Calculated properties

compound & case & theory & remark & result \\
\hline
4H-SiC (P63mc) with Ge on 1.56% of the Si sites (7.6×10²⁰ cm⁻³) & periodic array of neutral dopants, site beside 4 C (hexagonal), at the undoped r2SCAN lattice, site symmetry 3m, no spin-orbit coupling & TASK on r²SCAN geometries & not checked against measurements; another form is close in energy, and other methods may prefer it & doping-induced valence band edge shift (aligned at the host cores) 0.006 eV; spectral weight retained by the valence band edge 99 %; proportion of the VBM wavefunction residing on Ge 0.6 %; shift of the conduction band minimum on doping, referenced to the host atomic cores 0.013 eV; unfolded weight at the conduction band edge E$_c$ 99 %; Ge share of the CB edge 1.0 % \\
β-Ga2O3 (C2/m) with Ge on 2.5% of the Ga sites (9.5×10²⁰ cm⁻³) & periodic array of neutral dopants, site beside 4 O, at the undoped r2SCAN lattice, site symmetry m, no spin-orbit coupling & LAK on r²SCAN geometries & not checked against measurements; another form is close in energy, and other methods may prefer it & doping-induced valence band edge shift (aligned at the host cores) -0.030 eV; spectral weight retained by the valence band edge 97 %; proportion of the VBM wavefunction residing on Ge 0.0 %; shift of the conduction band minimum on doping, referenced to the host atomic cores -0.099 eV; unfolded weight at the conduction band edge E$_c$ 99 %; Ge share of the CB edge 2.4 % \\
GaAs (F-43m) with Cd on 3.12% of the Ga sites (6.9×10²⁰ cm⁻³) & periodic array of neutral dopants, at the undoped r2SCAN lattice, no spin-orbit coupling & TASK on r²SCAN geometries & not checked against measurements & doping-induced valence band edge shift (aligned at the host cores) 0.120 eV; spectral weight retained by the valence band edge 93 %; proportion of the VBM wavefunction residing on Cd 3.0 %; shift of the conduction band minimum on doping, referenced to the host atomic cores 0.049 eV; unfolded weight at the conduction band edge E$_c$ 93 %; Cd share of the CB edge 0.2 % \\
R3m InGaZnO$_4$ with 25% of the Ga atoms replaced by Si (3.1×10²¹ cm⁻³) & host crystal with unmixed Ga and Zn layers at its undoped r2SCAN lattice constants, regularly spaced neutral dopants, without spin-orbit effects & LAK on r²SCAN geometries & not checked against measurements & doping-induced valence band edge shift (aligned at the host cores) -0.133 eV; spectral weight retained by the valence band edge 95 %; proportion of the VBM wavefunction residing on Si 0.1 %; shift of the conduction band minimum on doping, referenced to the host atomic cores -0.115 eV; unfolded weight at the conduction band edge E$_c$ 97 %; Si share of the CB edge 3.3 % \\